OFR2 run on Y4RuIr2 [R-3m] finished: density of states within about 0.2 eV of the Fermi level = 0.491 states/eV per atom
HSE06 run on Hf6CoPd2 intermetallic [Amm2], (0 1 0) surface, 13.7 Å film finished: density of states within about 0.2 eV of the Fermi level = 0.716 states/eV per atom
rMS-RPBEl run on Pt5NiCu6 intermetallic [Immm], (0 0 1) surface, 11.4 Å film finished: density of states within about 0.2 eV of the Fermi level = 0.810 states/eV per atom, spin polarisation near the Fermi level = -28.66 %, largest spin moment on one atom = 0.719 μB
LDA run on Zr4TiN5 (zirconium titanium nitride) [I4/m], (1 1 0) surface, 20.1 Å film finished: density of states within about 0.2 eV of the Fermi level = 0.415 states/eV per atom
r²SCAN+rVV10 run on WPtCu intermetallic [P4/nmm], (1 0 0) surface, 6.9 Å film finished: density of states within about 0.2 eV of the Fermi level = 0.624 states/eV per atom
PBEsol run on TaBa2S2Se2 (1 0 0) [I4/mmm], 4.8 Å film finished: density of states within about 0.2 eV of the Fermi level = 0.715 states/eV per atom
optB88-vdW run on NbTa2CN2 (11-20) [P3m1], 8.9 Å film finished: density of states within about 0.2 eV of the Fermi level = 0.480 states/eV per atom
r2SCAN run on V3Mo intermetallic [Immm] finished: density of states within about 0.2 eV of the Fermi level = 1.245 states/eV per atom, mean Fermi velocity = 3.432 10⁵ m/s
r²SCAN+D3(BJ) run on CaPdAgSi2 [I-4m2], (100) surface, 10.5 Å film finished: density of states within about 0.2 eV of the Fermi level = 0.486 states/eV per atom
HSE06 run on Y3Cu4Zn2 intermetallic [C2/m], (1 1 0) surface, 11.6 Å film finished: density of states within about 0.2 eV of the Fermi level = 0.588 states/eV per atom
HSE06 run on LiO2 [Pa-3], (001) surface, 7.2 Å film finished: density of states within about 0.2 eV of the Fermi level = 0.543 states/eV per atom
r2SCAN run on MgTi4N5 [Immm], (010) surface, 4.2 Å film finished: density of states within about 0.2 eV of the Fermi level = 0.299 states/eV per atom
r2SCAN run on ZrMnPt2 intermetallic, (100) slab, about 8 Å thick, with Co for the outermost Mn (remark: doubtful: the cell isn't fully relaxed) finished: density of states within about 0.2 eV of the Fermi level = 0.594 states/eV per atom, spin polarisation near the Fermi level = 8.13 %, largest spin moment on one atom = 4.024 μB
PBEsol run on SrAg3Ga2 intermetallic [C2/m], (1 1 0) surface, 12.4 Å film finished: density of states within about 0.2 eV of the Fermi level = 0.499 states/eV per atom
LDA run on Ag2BrCl3 [Pm], two-dimensional structure, 3 layers finished: density of states within about 0.2 eV of the Fermi level = 0.810 states/eV per atom
r2SCAN run on PtNiAgAl3 [P3m1], (11-20) surface, 7.2 Å film (remark: doubtful) finished: density of states within about 0.2 eV of the Fermi level = 0.424 states/eV per atom
HISS run on HfZr2TiN4 (hafnium zirconium titanium nitride) [P-6m2], (11-20) surface, 4.6 Å film finished: density of states within about 0.2 eV of the Fermi level = 0.512 states/eV per atom
LDA run on Ti4AuIn3 intermetallic [P4/mmm] finished: density of states within about 0.2 eV of the Fermi level = 0.905 states/eV per atom
r²SCAN+D3(BJ)+SOC run on Zr2Ta2Rh intermetallic [I4/mmm], (1 1 0) surface, 7.0 Å film finished: density of states within about 0.2 eV of the Fermi level = 1.048 states/eV per atom
r²SCAN+SOC run on Sc2HfB6 (scandium hafnium boride) [P6/mmm] finished: density of states within about 0.2 eV of the Fermi level = 0.234 states/eV per atom
PBEsol run on YSc2Al6 intermetallic [P6/mmm], (10-10) surface, 13.4 Å film finished: density of states within about 0.2 eV of the Fermi level = 0.553 states/eV per atom
HSE06 run on LaAgZn2 intermetallic [Fm-3m], (1 1 0) surface, 12.1 Å film finished: density of states within about 0.2 eV of the Fermi level = 0.416 states/eV per atom
WC run on Zr2RuPd [P4/mmm], (110) surface, 9.1 Å film finished: density of states within about 0.2 eV of the Fermi level = 0.848 states/eV per atom
r²SCAN+D3(BJ) run on Y2Rh2Zn intermetallic [Immm], (1 0 0) surface, 10.2 Å film (remark: doubtful) finished: density of states within about 0.2 eV of the Fermi level = 0.514 states/eV per atom
r2SCAN run on Ti2Mo2Rh intermetallic [I4/mmm], (1 1 0) surface, 8.8 Å film finished: density of states within about 0.2 eV of the Fermi level = 0.745 states/eV per atom
SOGGA run on Mo2Co3Si4 (molybdenum cobalt silicide) [Imm2], (0 1 0) surface, 17.3 Å film finished: density of states within about 0.2 eV of the Fermi level = 0.441 states/eV per atom
vdW-DF2 run on BaIrGe (barium iridium germanide) [P2_13], (0 0 1) surface, 10.1 Å film finished: density of states within about 0.2 eV of the Fermi level = 0.469 states/eV per atom
LDA run on Sc2Co2Si (scandium cobalt silicide) [Immm], (1 0 0) surface, 7.5 Å film finished: density of states within about 0.2 eV of the Fermi level = 0.979 states/eV per atom
HISS run on Y4Ru3Ni intermetallic [I4/mmm] finished: density of states within about 0.2 eV of the Fermi level = 0.434 states/eV per atom
r²SCAN+rVV10+SOC run on AuCuSi (gold copper silicide) [F-43m], (1 1 0) surface, 6.1 Å film finished: density of states within about 0.2 eV of the Fermi level = 0.409 states/eV per atom
r²SCAN+rVV10 run on Sc3PdNi2 intermetallic [P4/mmm], (1 1 0) surface, 9.0 Å film finished: density of states within about 0.2 eV of the Fermi level = 0.605 states/eV per atom
r2SCAN run on Ti2VSi2Ge [Cmmm] finished: density of states within about 0.2 eV of the Fermi level = 0.556 states/eV per atom